LaAuAl [P-62m], on the lattice of LaNiAl by DFT-PBEsol -> computed Eg 0.0 eV
Zn3SSeTe [Cm] by HISS+SOC -> computed Eg 2.4 eV
AuGeAs [C2] by r2SCAN+D3(BJ)-ATM -> computed Eg 0.3 eV
RbMoSeO₆ [P312], +1% uniaxial deformation along [11-20] by WC -> computed Eg 0.0 eV
Pb3STeSe [C2/m] by B1WC -> computed Eg 1.0 eV
HfCo2In [Fm-3m] by DFT (LDA) -> computed Eg 0.0 eV
KAgAcScSe₄ [P2/m] by WC -> computed Eg 1.2 eV
Cs₂MoOBr₅ [I4mm] by DFT-PBEsol -> computed Eg 0.5 eV
Hf₃VN₄ [Pmmm], with the lattice vectors of Hf₃TiN₄ by DFT-HSE06 -> computed Eg 0.0 eV
CuH4WNS4 [I-4] by rVV10 -> computed Eg 1.4 eV
ordered PtS₁.₅Te₀.₅ [P3m1], (0001)-plane biaxial strain: +3% by SCAN -> computed Eg 0.0 eV
Rb2NaTcO4 [I-4] by DFT-r2SCAN -> computed Eg 0.8 eV
BeS [P-3m1] by HSE06+D3(BJ) -> computed Eg 4.5 eV [experimental value: BeS (F-43m): band gap 5.5 eV]
BaInGeH [P3m1] by DFT-HSE06 -> computed Eg 0.8 eV
BaGa₂SiIn [Fmm2] by DFT-HSE06 -> computed Eg 0.0 eV
ordered Mg₀.₇₅Hg₀.₂₅S [P-43m], (110)-plane biaxial strain: +1% by PBEsol+D4 -> computed Eg 1.9 eV